DFT results

Formula  Space group  Case  Theory  Remark  ¹⁷O isotropic hyperfine coupling constant [MHz]  Anisotropic ¹⁷O hyperfine coupling constant b (A∥ = a + 2b) [MHz]  ¹⁷O C$_{Q}$ [MHz]  Spin density integrated over the atom's Voronoi cell [electrons]
monoclinic ZrO$_{2}$  P2$_{1}$/c  O-site Se, charge -1, spin 1/2, on the O site with 3 Zr at a mean 2.09 Å, about C1 symmetry, nucleus: O with 4 Zr at 2.14 to 2.28 Å, 2.14 Å from the atom with the most spin  PBEsol on HSE06 geometries  -  2.28  -5.20  -0.39  0.061
corundum (Al$_{2}$O$_{3}$)  -  Al-site La complexed with Al-site Y, charge +1, spin 1/2, about C1 symmetry, nucleus: O with 4 Al at 1.82 to 1.98 Å, 2.76 Å from the atom with the most spin  PBEsol on HSE06 geometries  -  -2.07  -4.22  2.11  0.025
HfZrO4  Pc  F on O's site next to Ti on Hf's site, polar orthorhombic phase, Hf and Zr in alternate (001) planes, charge -1, spin 1, on the O site with 2 Hf and 1 Zr at a mean 2.11 Å, about C1 symmetry, nucleus: O with 2 Zr at 2.09 to 2.21 Å, 1 Hf at 2.13 Å and 1 Ti at 2.22 Å, 2.22 Å from the atom with the most spin  PBEsol on HSE06 geometries  -  1.51  -1.30  -1.14  0.041
baddeleyite-type HfO$_{2}$  -  O-site F complexed with Hf-site Sn, charge 0, spin 1/2, on the O site with 3 Hf at a mean 2.08 Å, about C1 symmetry, nucleus: O with 3 Hf at 2.12 to 2.22 Å and 1 Sn at 2.32 Å, 2.32 Å from the atom with the most spin  DD-PBE0 on HSE06 geometries  this charge is never the stable one  -49.0  -9.00  -0.73  0.068